Computed values

Nb$_{5}$MoSn$_{2}$ (space group P-4m2); r²SCAN+SOC; formation energy -0.21 eV atom⁻¹
BiSb$_{3}$Se$_{4}$Te$_{2}$ (space group Cm); r²SCAN+D3(BJ); electron effective mass m* 0.38 mₑ
1T-tantalum disulphide; DFT-LDA; DOS within ~0.2 eV of E$_{F}$ 0.523 states/eV per atom; ⟨v$_{F}$⟩ 5.117 10⁵ m/s
Sc$_{2}$B (space group P-3m1), fixed Sc$_{2}$C cell; HISS; calculated energy band gap 0.00 eV
La$_{3}$YSb$_{4}$ (space group Cmmm); HSE06 hybrid DFT; bulk modulus 58 GPa
AuCu$_{7}$ (space group Fm-3m); GFN1-xTB (tight binding); mean atomic volume 14.5 Å^3/atom
Cs2FeCdC6N6 (space group Fm-3m), at 4 GPa; HSE06 hybrid DFT; mean atomic volume 18.3 Å^3/atom
Sn4S7O (space group P1); DFT (PBEsol); lowest ω$_{opt}$(Γ) (< 0 if imaginary) 36.85 cm⁻¹; relative permittivity ε$_{r}$ (electronic contribution, averaged over directions) 6.090; directionally averaged long-wavelength refractive index 2.468